DFT results

compound & space group & case & functional & remark & result \\
\hline
Co1 Fe1 Pt1(11$\bar{2}$0) & P3m1, trigonal & 4.0 Å thin film & GGA-PBEsol & - & electronic density of states near the Fermi level (within about 0.2 eV) 1.357 states/eV per atom; electron spin polarization in an energy window around E$_{F}$ -64.20 %; maximum local spin moment 2.939 μB \\
AuSn2Sb2 & Aea2 & (100) surface, 6.6 Å film & GGA-PBEsol & - & electronic density of states near the Fermi level (within about 0.2 eV) 0.590 states/eV per atom \\
Ga1 Sb1(100) & I$\bar{4}$m2, tetragonal & 16.3 Å thin film & PBEsol+D3(BJ) & doubtful & electronic density of states near the Fermi level (within about 0.2 eV) 0.429 states/eV per atom \\
face-centered cubic Pb(001) & - & 7.4 Å thin film & GGA-PBEsol & doubtful & electronic density of states near the Fermi level (within about 0.2 eV) 0.808 states/eV per atom \\
N3 V2 Zr1 & P$\bar{3}$m1, trigonal & - & r²SCAN & - & electronic density of states near the Fermi level (within about 0.2 eV) 0.713 states/eV per atom \\
Mo1 S6 Ta1 W1 & Cm, monoclinic & 2D sheet, number of layers: 1 & DFT-LDA & - & electronic density of states near the Fermi level (within about 0.2 eV) 0.351 states/eV per atom \\
Hf1 Ni3 & P6$_{3}$/mmc, hexagonal & - & GGA-PBEsol & - & electronic density of states near the Fermi level (within about 0.2 eV) 0.251 states/eV per atom \\
Sr & - & (10-10) film, about 7 Å thick & DFT-LDA & - & electronic density of states near the Fermi level (within about 0.2 eV) 1.344 states/eV per atom \\